Calculated properties

Ce5Nb2O12(11-2) surface (space group C2/m, no. 12) / DFT-r2SCAN / E_surf: 0.9 J m-2
Hf3TiIn2C2 (space group P3m1, no. 156) / DFT-PBEsol / ρ_ph(300 K) along the most conductive axis: 8.88 micro-ohm cm / maximum-to-minimum directional resistivity ratio: 5.36 / phonon contribution to the electrical resistivity at 77 K (Ziman formula): 1.70 micro-ohm cm / phonon-limited (1/ρ)(dρ/dT) at T = 300 K: 0.393 % per K / Drude relaxation time at 300 K: 26.9 fs / plasma frequency (PBEsol): 3.86 eV
MnIn2F6 (space group Imma, no. 74) / r2SCANh / cell volume per atom: 19 Å^3/atom
Ba2Sn3O8 (space group P63mc) / DFT-HSE06 / κ_L along a at 300 K (HSE06, BTE): 3.96 W/m-K / BTE-calculated LTC along the b axis at 300 K using HSE06: 3.96 W/m-K / κ_L along c at 300 K (HSE06, phonon BTE): 2.93 W/m-K / MFP below which phonons contribute 50% of κ_lat at 300 K (HSE06, BTE): 31.6 nm / mean phonon thermal conductivity κ_ph at 300 K for isotopically pure material (Boltzmann transport, HSE06): 3.65 W/m-K / 4ph share of the total scattering rate of heat-carrying phonons at 300 K (HSE06 phonon BTE): 3.0 %
Ba2SrTeO6 (space group R-3) / HSE06, on the structure from r2SCANh, of the electrons alone, at long wavelengths / HSE06 refractive index: 1.869 / optical birefringence from the HSE06 hybrid functional: 0.010
NiVTe2 (space group Pmna), gap: HSE06 / Meep, on r2SCAN / mask's best-focus shift between two pitches: 6.1 nm / contrast for dense lines and spaces on the mask: 97.8 %
CuZnGa4 (space group I4/mcm, no. 140) / DFT-r2SCAN / current spin polarization P (majority minus minority): 0.00 % / ħω_p (minimum over directions): 6.26 eV / largest principal plasma frequency: 7.62 eV / resistivity scaling figure of merit ρ_0 × λ: 12.4 10⁻¹⁶ Ω m² / resistivity–mean free path product along the most favorable axis: 10.4 10⁻¹⁶ Ω m² / ρλ along the worst axis: 13.8 10⁻¹⁶ Ω m²
Sc3Al5O12 (space group Ia-3d, no. 230) / r2SCANh / ΔE_f: -3.5 eV/atom
AlB2-type ScB2 (space group P6/mmm) / isotropic Eliashberg theory in r2SCAN / superconducting critical temperature T_c (isotropic Migdal–Eliashberg, r2SCAN, with any spin–orbit coupling correction): 0.1 K
Ba2SrUO6 (space group R-3, no. 148) / DFT-r2SCAN / ΔE_f: -3.3 eV/atom; vs measured: Ba2SrUO6 (perovskite type): formation enthalpy = -3257.3 kJ/mol (298.15 K, solution calorimetry)
Cd4Te3S (space group Pmm2) / strained cells' stresses (r2SCAN+rVV10) / longitudinal elastic modulus (AMSET input): 65 GPa
Ba2CrNbO6 (space group R-3m, no. 166) / DFT-r2SCAN / largest atom-resolved magnetic moment: 2.30 μ_B / μ_0M_s: 0.00 T / ferromagnetic stabilization energy relative to the lowest competing magnetic order: -25 meV per magnetic atom
MgAl2Se4 (space group R-3m, no. 166) / r2SCAN+rVV10 / bulk modulus K: 37 GPa
AgCd3Cl8 (space group C2/m), (31-1) surface / r2SCAN+rVV10 / E_surf: 0.2 J m-2
SrIn2Se4(010) surface (space group Fddd, no. 70) / r2SCAN+rVV10 / E_surf: 0.5 J m-2
CaCuIn2 (space group Cmcm, no. 63) / DFT-PBEsol / bulk modulus K: 59 GPa
Cu2InAlTeS3 (space group P1, no. 1) / DFT-r2SCAN / mass density: 4.71 g/cc / E_compound − E_competing phases: 75 meV atom⁻¹ / cohesive energy (E_coh): 3.77 eV/atom
CaGe2O5 (space group Pbam) / r2SCANh, of the electrons alone, at long wavelengths / linear birefringence: 0.090 / refractive index (RI): 1.870
Ba6Ti7Ta9O42 (space group P3, no. 143) / DFT-r2SCAN / ΔE_f: -3.3 eV/atom
Ca5Si2O8(SO4) (space group Pnma) / DFT-r2SCAN / bulk modulus K: 80 GPa
Sr4GeN4(110) surface (space group P2_1/c, no. 14) / DFT-r2SCAN / E_surf: 0.9 J m-2
Gd2Os (space group I4/mmm, no. 139) / r2SCAN+rVV10 / mass density: 10.92 g/cc / E_compound − E_competing phases: 45 meV atom⁻¹ / cohesive energy (E_coh): 5.86 eV/atom / DOS(E_F): 0.43 per eV per atom
Cs2In7Sb (space group P-4m2, no. 115) / r2SCAN+rVV10 / ΔE_f: -0.3 eV/atom
Ca3Al2O6(01-12) surface (space group R-3, no. 148) / DFT-r2SCAN / E_surf: 1.2 J m-2
Sc2CuSi3 (space group Fmmm, no. 69) / r2SCAN with the coupling to phonons / Sommerfeld constant from r2SCAN with any spin-orbit coupling correction included: 4.95 mJ/(mol K²)
β-NiAl, wavelength: 555, thickness: 200 / DFT-PBEsol / CIELAB b*: -14 / metric chroma (C*): 15 / solar absorptivity of a planar surface: 38 % / luminous transmittance in daylight (200 nm film): 0.00 % / hyperbolic window width ΔE: 0.00 eV / absolute reflectance anisotropy between polarizations at 555 nm: 0 points
SrPd4Ga6 (space group P-6m2, no. 187) / DFT-r2SCAN / net magnetization: 0.0 Bohr magnetons per atom
Cu4HfTe4 (space group P-43m, no. 215) / r2SCAN+rVV10 / net magnetization: 0.0 Bohr magnetons per atom
BaNd2NiO5 (space group Immm) / Boltzmann equation in r2SCAN+U (remark: without scattering by spins) / ratio of maximum to minimum directional lattice thermal conductivity at 300 K from the Boltzmann transport equation with r2SCAN+U: 2.15 / lattice thermal conductivity along the least conductive direction at 300 K (BTE, r2SCAN+U): 1.41 W/m-K / directionally averaged κ_L at 300 K (BTE, r2SCAN+U): 2.08 W/m-K / orientationally averaged lattice contribution to the thermal conductivity for a crystallite size of 50 nm at 300 K (DFT+U, r2SCAN functional): 1.8 W/m-K
Sr2Pd4P3 (space group I-4m2, no. 119) / r2SCAN with the coupling to phonons / Sommerfeld constant from r2SCAN with any spin-orbit coupling correction included: 10.13 mJ/(mol K²)
NbRhP (space group Pnma, no. 62) / DFT-PBEsol / intrinsic resistivity at 300 K: 143 micro-ohm cm
CrTi2O5 (space group P-1, no. 2) / r2SCAN+U (remark: without scattering by spins) / lattice thermal conductivity along the a axis at 300 K from the Boltzmann transport equation with r2SCAN+U: 14.88 W/m-K / lattice contribution to the thermal conductivity along b at 300 K (Peierls–Boltzmann equation, r2SCAN with a Hubbard U correction): 13.78 W/m-K / κ_L along c at 300 K (r2SCAN+U, phonon BTE): 14.49 W/m-K / largest principal value of the r2SCAN+U BTE lattice thermal conductivity tensor at 300 K: 15.62 W/m-K / r2SCAN+U BTE mean phonon thermal conductivity at 300 K neglecting phonon-isotope scattering: 14.26 W/m-K